First-principles data

Compound & System & Functional & Remark & Nearest-neighbor distance from adsorbate Mo to surface Mo [Å] & Nearest surface Mo distance from adsorbate F [Å] & Longest molybdenum-fluorine bond length in the adsorbate [Å] \\
\hline
MoF5(ads) on O-precovered Mo(110) with an O areal density of 10.7 × 10^14 cm⁻² & cell cross-section 1.12 nm^2 & rev-vdW-DF2 & the layer rearranges into a higher form than its reference, and a lower one may exist; an adsorbed state may be short-lived; it may split as it lands; the layer has a lower arrangement that the search missed & 2.79 & 2.15 & 2.27 \\